Calculated properties

Compound	Functional	Remark	Substitution energy (Pt taken from solid Pt, Si returned to solid Si) [eV]	Segregation energy (from the like site 4.1 Å deep, negative if this site is favored) [eV]
one Pt-for-Si substitution 1.9 Å deep in NbSi2(10-12) with Si termination	rev-vdW-DF2	this method missed its lab check on pure metals	0.68	-0.42